First-principles data

According to HSE06 (partly with r2SCAN force constants) + T-matrix and Boltzmann transport, a vacant O lattice site in ZnInGaO4 in R3m (ordered model, (3 Ga + 1 Zn)-coordinated O site, charge +2, no free-carrier scattering, 1e20 defects/cm³, averaged over directions) (remark: the same calculation in r2SCAN missed its lab check on dopants that give free carriers; the defect's scattering is probably a little low; the change in the bonds probably reaches beyond the atoms calculated; the real, disordered material conducts heat much less well; a lower structure may have been missed; this charge state may not be the stable one) has a lattice contribution to the thermal conductivity at 200 K of 32.5 W/(m·K), a lattice contribution to the thermal conductivity at 400 K of 15.1 W/(m·K) and a lattice contribution to the thermal conductivity at 600 K of 9.92 W/(m·K).
According to PBEsol (partly with r2SCAN force constants) + T-matrix and Boltzmann transport, Pb on Si's site in diamond cubic Si in Fd-3m (neutral, 1e20 defects/cm³) (remark: the same calculation in r2SCAN missed its lab check) has a lattice contribution to the thermal conductivity at 200 K of 67.3 W/(m·K), a lattice contribution to the thermal conductivity at 400 K of 41.6 W/(m·K) and a lattice contribution to the thermal conductivity at 600 K of 30.2 W/(m·K).
According to r2SCAN + T-matrix and Boltzmann transport, Au on C's site in 4H-SiC in P63mc (4H polytype, hexagonal (h) C site, charge +3, no free-carrier scattering, 1e20 defects/cm³, averaged over directions) (remark: this method missed its lab check on dopants that give free carriers; the defect's scattering is probably a little low) has a lattice contribution to the thermal conductivity at 200 K of 160 W/(m·K), a lattice contribution to the thermal conductivity at 400 K of 107 W/(m·K) and a lattice contribution to the thermal conductivity at 600 K of 81.3 W/(m·K).
At the PBEsol (partly with r2SCAN force constants) + T-matrix and Boltzmann transport level, Br on Ge's site in zinc-blende GeSi in F-43m (ordered model, charge +1, no free-carrier scattering, 1e20 defects/cm³) (remark: the same calculation in r2SCAN missed its lab check on dopants that give free carriers; rough, as its electronic state depends on the k-points; the real, disordered material conducts heat much less well) shows a lattice contribution to the thermal conductivity at 200 K of 46.0 W/(m·K), a lattice contribution to the thermal conductivity at 400 K of 26.9 W/(m·K) and a lattice contribution to the thermal conductivity at 600 K of 20.1 W/(m·K).
According to r2SCAN + T-matrix and Boltzmann transport, an aluminum substitutional on tin in rutile SnO2 in P42/mnm (charge -1, no free-carrier scattering, 1e20 defects/cm³, averaged over directions) (remark: this method missed its lab check on dopants that give free carriers; the defect's scattering is probably a little low) has a lattice contribution to the thermal conductivity at 200 K of 59.3 W/(m·K), a lattice contribution to the thermal conductivity at 400 K of 28.6 W/(m·K) and a lattice contribution to the thermal conductivity at 600 K of 18.8 W/(m·K).
At the HSE06 (partly with r2SCAN force constants) + T-matrix and Boltzmann transport level, a boron interstitial in cubic diamond (C) (charge -1, no free-carrier scattering, 1e20 defects/cm³) (remark: the same calculation in r2SCAN missed its lab check on dopants that give free carriers; from a small supercell, whose images affect the defect strongly) shows a lattice contribution to the thermal conductivity at 200 K of 1920 W/(m·K), a lattice contribution to the thermal conductivity at 400 K of 669 W/(m·K) and a lattice contribution to the thermal conductivity at 600 K of 517 W/(m·K).
At the r2SCAN + T-matrix and Boltzmann transport level, a copper substitutional on aluminum in AlAs (charge -2, no free-carrier scattering, 1e20 defects/cm³) (remark: this method missed its lab check on dopants that give free carriers; the defect's scattering is probably a little low) shows a lattice contribution to the thermal conductivity at 200 K of 59.0 W/(m·K), a lattice contribution to the thermal conductivity at 400 K of 33.1 W/(m·K) and a lattice contribution to the thermal conductivity at 600 K of 23.6 W/(m·K).
According to HSE06 (partly with r2SCAN force constants) + T-matrix and Boltzmann transport, a boron substitutional on nitrogen in beta-Si3N4 in P63/m (2c (on the threefold axis) N site, neutral, B relaxed off the site, 1e20 defects/cm³, averaged over directions) (remark: the same calculation in r2SCAN missed its lab check; this method makes the pure crystal's conductivity far too high) has a lattice contribution to the thermal conductivity at 200 K of 211 W/(m·K), a lattice contribution to the thermal conductivity at 400 K of 98.3 W/(m·K) and a lattice contribution to the thermal conductivity at 600 K of 64.8 W/(m·K).
At the HSE06 (partly with r2SCAN force constants) + T-matrix and Boltzmann transport level, a carbon substitutional on gallium in GaAs (charge +1, no free-carrier scattering, 1e20 defects/cm³) (remark: the same calculation in r2SCAN missed its lab check on dopants that give free carriers; the defect's scattering is probably a little low) shows a lattice contribution to the thermal conductivity at 200 K of 46.1 W/(m·K), a lattice contribution to the thermal conductivity at 400 K of 24.5 W/(m·K) and a lattice contribution to the thermal conductivity at 600 K of 16.7 W/(m·K).
At the HSE06 (partly with r2SCAN force constants) + T-matrix and Boltzmann transport level, Li on In's site in zinc-blende InP in F-43m (charge -2, no free-carrier scattering, 1e20 defects/cm³) (remark: the same calculation in r2SCAN missed its lab check on dopants that give free carriers; the defect's scattering is probably a little low; the change in the bonds probably reaches beyond the atoms calculated) shows a lattice contribution to the thermal conductivity at 200 K of 33.6 W/(m·K), a lattice contribution to the thermal conductivity at 400 K of 20.1 W/(m·K) and a lattice contribution to the thermal conductivity at 600 K of 14.6 W/(m·K).
According to r2SCAN + T-matrix and Boltzmann transport, a zirconium substitutional on magnesium in MgO (charge +2, no free-carrier scattering, 1e20 defects/cm³) (remark: this method missed its lab check on dopants that give free carriers; the defect's scattering is probably a little low) has a lattice contribution to the thermal conductivity at 200 K of 57.5 W/(m·K), a lattice contribution to the thermal conductivity at 400 K of 30.3 W/(m·K) and a lattice contribution to the thermal conductivity at 600 K of 20.3 W/(m·K).
According to r2SCAN + T-matrix and Boltzmann transport, an antimony substitutional on boron in zincblende BN (charge +1, 1 unpaired electron, no free-carrier scattering, 1e20 defects/cm³) (remark: this method missed its lab check on dopants that give free carriers; the defect's scattering is probably a little low; leaves out scattering by the defect's spin or reorientation) has a lattice contribution to the thermal conductivity at 200 K of 331 W/(m·K), a lattice contribution to the thermal conductivity at 400 K of 246 W/(m·K) and a lattice contribution to the thermal conductivity at 600 K of 220 W/(m·K).
At the HSE06 (partly with r2SCAN force constants) + T-matrix and Boltzmann transport level, a nitrogen substitutional on phosphorus in GaP (neutral, 1e20 defects/cm³) (remark: the same calculation in r2SCAN missed its lab check) shows a lattice contribution to the thermal conductivity at 200 K of 128 W/(m·K), a lattice contribution to the thermal conductivity at 400 K of 62.8 W/(m·K) and a lattice contribution to the thermal conductivity at 600 K of 40.5 W/(m·K).
According to PBEsol (partly with r2SCAN force constants) + T-matrix and Boltzmann transport, a nickel substitutional on gallium in monoclinic Ga2O3 (octahedral Ga site, charge -1, 2 unpaired electrons, no free-carrier scattering, 1e20 defects/cm³, averaged over directions) (remark: the same calculation in r2SCAN missed its lab check on dopants that give free carriers; the defect's scattering is probably a little low; leaves out scattering by the defect's spin or reorientation) has a lattice contribution to the thermal conductivity at 200 K of 27.2 W/(m·K), a lattice contribution to the thermal conductivity at 400 K of 11.9 W/(m·K) and a lattice contribution to the thermal conductivity at 600 K of 7.71 W/(m·K).
According to HSE06 (partly with r2SCAN force constants) + T-matrix and Boltzmann transport, Si on In's site in bixbyite In2O3 in Ia-3 (S6-symmetric In site, charge +1, no free-carrier scattering, 1e20 defects/cm³) (remark: the same calculation in r2SCAN missed its lab check on dopants that give free carriers; the defect's scattering is probably a little low) has a lattice contribution to the thermal conductivity at 200 K of 19.4 W/(m·K), a lattice contribution to the thermal conductivity at 400 K of 8.75 W/(m·K) and a lattice contribution to the thermal conductivity at 600 K of 5.97 W/(m·K).
According to HSE06 (partly with r2SCAN force constants) + T-matrix and Boltzmann transport, a gallium substitutional on indium in InN (neutral, 1e20 defects/cm³, averaged over directions) (remark: the same calculation in r2SCAN missed its lab check) has a lattice contribution to the thermal conductivity at 200 K of 130 W/(m·K), a lattice contribution to the thermal conductivity at 400 K of 62.7 W/(m·K) and a lattice contribution to the thermal conductivity at 600 K of 41.4 W/(m·K).